DFT results

Hf2Zr3Ni2 (space group C2/m) was studied in r²SCAN, where its width of the hyperbolic region equals 0.00 eV and its interband ε2 averaged over 800–2500 nm equals 42.

Within HSE06, Ag₆SiO₈S (space group I4₁/amd) is found to have a calculated lowest direct bandgap of 0.91 eV, a bandgap calculated with spin–orbit coupling (SOC) of 0.90 eV and a calculated minimum direct band gap with spin-orbit coupling of 0.90 eV.

Within r²SCAN, La3Rh2AgIn3 (space group P-62m) is found to have a ⟨V_Bader⟩(La) of 22.6 Å³, a ⟨V_Bader⟩(Rh) of 26.1 Å³, a ⟨V_Bader⟩(Ag) of 22.9 Å³ and a ⟨V_Bader⟩(In) of 24.4 Å³.

Within r²SCAN, Pd₂SrGe₂ (space group P4/nmm) is found to have a L* of 85, a CIELAB a* of -3, a colour coordinate b* of 16 and a chroma (C*ab) of 16.

Within r2SCAN+rVV10, Bi₂TbNa₃Se₆ (space group C2/m) is found to have a mean atomic volume of 26.0 Å^3/atom.

Ga₂FeLa (space group Cmmm) was studied in r²SCAN, where its magnetic moment per atom equals 0.00 Bohr magnetons per atom.

PdRh₂Fe₃ (space group P4/mmm) was studied in r²SCAN, where its average net Bader charge per Fe atom equals 0.66 e, its average net Bader charge per Rh atom equals -0.69 e and its average net Bader charge per Pd atom equals -0.62 e.

ZnLaNaTe₃ (space group Cmcm) was studied in r2SCAN+rVV10, where its average net Bader charge per Na atom equals 0.87 e, its average net Bader charge per La atom equals 1.73 e, its average net Bader charge per Zn atom equals 0.48 e and its average net Bader charge per Te atom equals -1.03 e.

SrMgPd2Si2 (space group P-3m1) was studied in r²SCAN, where its stiffness coefficient c11 equals 170 GPa, its stiffness coefficient c12 equals 63.6 GPa, its stiffness coefficient c13 equals 40.6 GPa, its stiffness coefficient c33 equals 127 GPa, its stiffness coefficient c44 equals 32.7 GPa and its stiffness coefficient c14 equals 13.2 GPa.

Within r²SCAN, NiPd3 (space group Pnnm) is found to have a mean atomic volume of 14.2 Å^3/atom.

Within r²SCAN, Al₄CuMn₃ (space group Pmmm) (remark: metallic, and in good metals electrons carry most of the heat) is found to have a Pugh's ductility index (B/G) of 1.35, a P-wave velocity VP of 6.21 km s⁻¹, a transverse acoustic velocity of 3.79 km s⁻¹, a Debye velocity of 4.19 km s⁻¹, a TD of 524 K and a minimum lattice thermal conductivity κ_min of 1.4 W/(m·K).

Within r²SCAN, Ni₄P₃S₅ (space group R3) is found to have a stiffness coefficient c11 of 197 GPa, a stiffness coefficient c12 of 65.9 GPa, a stiffness coefficient c13 of 62.9 GPa, a stiffness coefficient c33 of 191 GPa, a stiffness coefficient c44 of 71.8 GPa and a stiffness coefficient c14 of -0.2 GPa.

Within r²SCAN, VTa₃Ca₃N₈ (space group R3̄m) is found to have an Im ε_inter at ħω = 0.5 eV of 14, an Im ε_inter at ħω = 0.75 eV of 6.3, an Im ε_inter at ħω = 1 eV of 2.6, an Im ε_inter at ħω = 1.25 eV of 2.1, an Im ε_inter at ħω = 1.5 eV of 1.8 and an Im ε_inter at ħω = 2 eV of 3.2.

Within r²SCAN, Cu₄Y₃Ca (space group R3̄m) is found to have an Y 4d PDOS per atom integrated over occupied states of 2.3, an occupied Y 4d band center relative to the Fermi level of -1.88 eV, a Cu 3d PDOS per atom integrated over occupied states of 9.7 and an occupied Cu 3d band center relative to the Fermi level of -3.07 eV.

Within r2SCAN+U, Mn₂Li₆O₇ (space group P1̄) is found to have a first-neighbor distance r(Mn–O) of 1.84 Å and a first-neighbor distance r(Li–O) of 1.88 Å.

Within r²SCAN, MnMg₅Se₆ (space group C2/m) is found to have a Curie–Weiss temperature of -39 K.

Within r²SCAN, GaRhRuSi (space group F4̄3m) is found to have an intensity reflection coefficient at 450 nm of 48 %, an intensity reflection coefficient at 550 nm of 45 %, an intensity reflection coefficient at 633 nm of 46 % and an intensity reflection coefficient at 650 nm of 47 %.

Within r²SCAN, Mg₄As₂O (space group I4/mmm) is found to have an E above hull of 88 meV/atom, a cohesive energy (E_coh) of 3.53 eV/atom and a density ρ of 3.80 g/cm³.

GaIn₂AgBa (space group I4mm) was studied in r²SCAN, where its modulus of rigidity equals 28.6 GPa, its Young modulus equals 72.2 GPa, its Poisson's ratio σ equals 0.26, its density ρ equals 6.92 g/cm³, its incompressibility K equals 49.7 GPa and its universal anisotropy factor AU equals 0.34.

Within r²SCAN, Sc₂YB₆ (space group P6/mmm) (remark: metallic, and in good metals electrons carry most of the heat) is found to have a Pugh's ductility index (B/G) of 1.01, a P-wave velocity VP of 10.1 km s⁻¹, a transverse acoustic velocity of 6.60 km s⁻¹, a Debye velocity of 7.23 km s⁻¹, a TD of 974 K and a minimum lattice thermal conductivity κ_min of 2.7 W/(m·K).

Within r2SCAN+U, CaYMo2O8 (space group I-4) is found to have an average net Bader charge per Ca atom of 1.65 e, an average net Bader charge per Y atom of 2.31 e, an average net Bader charge per Mo atom of 2.69 e and an average net Bader charge per O atom of -1.17 e.

Within r²SCAN, Sn₅La (space group Immm) is found to have a bulk modulus B of 56 GPa.

KCr(C2O4)2·2H2O (space group C2/m) was studied in r2SCAN+U, where its electric field gradient Vzz at C equals 3.46 ×10²¹ V/m² and its quadrupole asymmetry parameter for carbon equals 0.66.

PbRa₂Se₃ (space group Immm) was studied in HSE06, where its calculated electronic band gap equals 2.51 eV.

Y4RhIn12 (space group Im-3m) was studied in r²SCAN, where its stiffness coefficient c11 equals 121 GPa, its stiffness coefficient c12 equals 44.3 GPa and its stiffness coefficient c44 equals 37.0 GPa.

Within r²SCAN, Mg3Ir2CuIn3 (space group P-62m) is found to have a real part of the relative permittivity at 633 nm of -13 and an ε2 at 633 nm of 15.

Ta₂HfScC₄ (space group P2/m) was studied in r²SCAN, where its stiffness coefficient c11 equals 555 GPa, its stiffness coefficient c12 equals 126 GPa, its stiffness coefficient c13 equals 134 GPa, its stiffness coefficient c22 equals 556 GPa, its stiffness coefficient c23 equals 134 GPa and its stiffness coefficient c33 equals 536 GPa.

Within r²SCAN, PtIr₂Mg₆ (space group P3̄m1) is found to have a product of resistivity and electron mean free path along the least favourable axis of 25.8 ×10⁻¹⁶ Ω m².

Within r²SCAN, Pt₂SrSb₂ (space group C2/m) is found to have a bare conduction-electron plasma energy Ep of 4.58 eV, a minimum principal-axis bare plasma energy ħω_p,min of 4.47 eV, an energy of the lowest plasmon mode of 12.90 eV, an absorptance averaged over the solar spectrum in the opaque limit of 47 %, a visible light transmittance of a 10 nm film of 32 % and a width of the hyperbolic region of 0.00 eV.

Within r²SCAN, In₄RhNiSr₂ (space group Amm2) is found to have a first-neighbor distance r(Ni–In) of 2.69 Å, a first-neighbor distance r(Rh–In) of 2.77 Å, a first-neighbor distance r(Sr–Ni) of 3.03 Å and a first-neighbor distance r(Sr–Rh) of 3.03 Å.

PuScRa₂O₆ (space group Fm3̄m) was studied in r2SCAN+U, where its maximum spin moment within an atomic sphere equals 2.77 μ_B.

RuMn₃Ti₄ (space group P4/mmm) was studied in r²SCAN, where its spontaneous magnetization equals 0.27 T and its electron spin polarisation at εF equals -68 %.